AgBa (Pnma, No. 62), (101) surface plane, Ba termination above Ba and Ag; DFT (r2SCAN); work function 2.19 eV
Pd$_5$Te (C2/m, No. 12), (001) surface plane, a half-occupied layer of Te termination above Pd; DFT (r2SCAN); work function 4.84 eV
TlPr$_2$ (Pmmn, No. 59), (100) surface plane, TlPr2 termination above TlPr2; DFT (r2SCAN); work function 3.41 eV
Fe$_6$Ge$_2$B (P-62m, No. 189), (11-20) surface plane, Fe termination above 2 Fe; DFT (r2SCAN); work function 3.97 eV